## CoAgAl₂ [P4/mmm, tetragonal]
MACE-MPA-0 (machine-learned potential) results
remark: not the ground state
bulk modulus B: 137 GPa

## alpha-V₂O₅ [Pmmn, orthorhombic]
r²SCAN+D3(BJ)-ATM results
bulk modulus B: 76 GPa
experiment: bulk modulus = 50 GPa

## TlPbI3 [Pm-3m]
MS2 results
bulk modulus B: 18 GPa

## InScO3 [R32]
SevenNet-0 (machine-learned potential) results
bulk modulus B: 159 GPa

## Zr2Mo2C3Si [P63mc]
GGA-PBEsol results
bulk modulus B: 239 GPa

## InGa3Al2N6 [P3m1]
PET-MAD-S 1.6 (machine-learned potential) results
bulk modulus B: 183 GPa

## RuPtAgAl [F-43m, cubic]
GGA-PBEsol results
bulk modulus B: 206 GPa

## K₄PtPd [R-3m, rhombohedral]
PET-OMat-S (machine-learned potential) results
bulk modulus B: 13 GPa